First-principles data

We ran DFT (PBEsol) on FeCo<sub>3</sub>Ge (Cmcm, #63) and found that its lowest optical phonon at the zone centre (negative if imaginary) is 100.2 cm⁻¹. When TaMoS<sub>3</sub>Te (P2/m, #10) is calculated with rVV10, the lowest optical phonon at the zone centre (negative if imaginary) is 18.15 cm⁻¹. We ran SevenNet-0 (machine-learned potential) on Nb3Rh7 (C2/m) and found that its lowest optical phonon at the zone centre (negative if imaginary) is 54.95 cm⁻¹. When Fe2CoGe (F-43m) is calculated with MACE-MPA-0 (machine-learned potential), the lowest optical phonon at the zone centre (negative if imaginary) is 204.7 cm⁻¹. When MgTiIrPt (I-4m2, #119) is calculated with SevenNet-l3i5 (machine-learned potential), the lowest optical phonon at the zone centre (negative if imaginary) is 88.54 cm⁻¹. We ran EAM (force field) on Ta2Co3Cu3 (Cm) and found that its lowest optical phonon at the zone centre (negative if imaginary) is 84.09 cm⁻¹. When Cr<sub>4</sub>N (Fdd2, #43) is calculated with PET-OMat-S (machine-learned potential), the lowest optical phonon at the zone centre (negative if imaginary) is 86.16 cm⁻¹. When ScHf<sub>3</sub>C<sub>2</sub>S<sub>2</sub> (P3m1, #156) is calculated with DFT (PBEsol), the lowest optical phonon at the zone centre (negative if imaginary) is 81.00 cm⁻¹. We ran rVV10 on SnSbTe<sub>3</sub> (P2<sub>1</sub>/m, #11) and found that its lowest optical phonon at the zone centre (negative if imaginary) is 33.33 cm⁻¹. When RuCuAl<sub>4</sub> (P4/nbm, #125) is calculated with PET-OMAD-S (machine-learned potential), the lowest optical phonon at the zone centre (negative if imaginary) is 110.3 cm⁻¹. We ran SevenNet-l3i5+D3(BJ) (machine-learned potential) on SnP2O6F2 (P-3) and found that its lowest optical phonon at the zone centre (negative if imaginary) is 109.8 cm⁻¹. We ran PET-MAD-S 1.6 (machine-learned potential) on ordered Ga<sub>0.2</sub>Al<sub>0.8</sub>P<sub>0.4</sub>As<sub>0.6</sub> (I-4m2, #119) and found that its lowest optical phonon at the zone centre (negative if imaginary) is 75.77 cm⁻¹. We ran PET-OMat-S (machine-learned potential) on LaCoAs<sub>2</sub> (P4/nmm, #129) and found that its lowest optical phonon at the zone centre (negative if imaginary) is -46.71 cm⁻¹. We ran SevenNet-l3i5 (machine-learned potential) on NbMnRuIr (F-43m) and found that its lowest optical phonon at the zone centre (negative if imaginary) is 86.77 cm⁻¹. When YCu<sub>2</sub>Zn (Pnma, #62) is calculated with MACE-MPA-0 (machine-learned potential), the lowest optical phonon at the zone centre (negative if imaginary) is 33.88 cm⁻¹. We ran rVV10 on Sn2PtSe6 (C2/m) and found that its lowest optical phonon at the zone centre (negative if imaginary) is 51.22 cm⁻¹. When La<sub>2</sub>AlSi (P2<sub>1</sub>/m, #11) is calculated with PET-MAD-S 1.6 (machine-learned potential), the lowest optical phonon at the zone centre (negative if imaginary) is 67.50 cm⁻¹. When Au<sub>2</sub>Ag<sub>3</sub> (C2/m, #12) is calculated with DFT (PBEsol), the lowest optical phonon at the zone centre (negative if imaginary) is 82.98 cm⁻¹. We ran DFT (PBEsol) on MgSc<sub>4</sub>Ag (P4/mmm, #123) and found that its lowest optical phonon at the zone centre (negative if imaginary) is 88.07 cm⁻¹. When La<sub>6</sub>AlSb<sub>2</sub> (P-62m, #189) is calculated with DFT (PBEsol), the lowest optical phonon at the zone centre (negative if imaginary) is 31.21 cm⁻¹. When Co2NiGa3 (P-3m1) is calculated with SevenNet-0 (machine-learned potential), the lowest optical phonon at the zone centre (negative if imaginary) is 65.16 cm⁻¹. When IrCo<sub>7</sub> (R-3m, #166) is calculated with DFT (PBEsol), the lowest optical phonon at the zone centre (negative if imaginary) is 55.09 cm⁻¹. When MnFe2Ni2 (P4/mmm) is calculated with DFT (PBEsol) (remark: doubtful: it relaxed to a cell whose proportions differ from the given one's by over 8%), the lowest optical phonon at the zone centre (negative if imaginary) is 74.62 cm⁻¹. When Co<sub>2</sub>AgAl<sub>4</sub> (R3m, #160) is calculated with EAM (force field) (remark: doubtful: it relaxed to a cell whose proportions differ from the given one's by over 8%), the lowest optical phonon at the zone centre (negative if imaginary) is 48.43 cm⁻¹. We ran MACE-MPA-0 (machine-learned potential) on CaZnSn (Pnma, #62) and found that its lowest optical phonon at the zone centre (negative if imaginary) is 59.10 cm⁻¹. We ran PET-OMat-S (machine-learned potential) on Ti<sub>3</sub>Nb<sub>2</sub>Al<sub>2</sub> (R-3m, #166) and found that its lowest optical phonon at the zone centre (negative if imaginary) is 125.7 cm⁻¹. We ran EAM (force field) on AgCu<sub>3</sub> (P4/nmm, #129) and found that its lowest optical phonon at the zone centre (negative if imaginary) is 59.78 cm⁻¹. We ran DFT (PBEsol) on Ba3Ga2Ge2 (Immm) and found that its lowest optical phonon at the zone centre (negative if imaginary) is 49.60 cm⁻¹. When Ti<sub>4</sub>AuGaC<sub>2</sub> (P-6m2, #187) is calculated with MACE-MPA-0 (machine-learned potential), the lowest optical phonon at the zone centre (negative if imaginary) is 60.87 cm⁻¹. When Pt<sub>4</sub>CuSn (C2/m, #12) is calculated with DFT (PBEsol), the lowest optical phonon at the zone centre (negative if imaginary) is 61.16 cm⁻¹. When RhCoP (P4/nmm, #129) is calculated with PET-OMat-S (machine-learned potential), the lowest optical phonon at the zone centre (negative if imaginary) is 110.2 cm⁻¹. We ran rVV10 on Mo2S3Te (Pmc21) and found that its lowest optical phonon at the zone centre (negative if imaginary) is 25.72 cm⁻¹.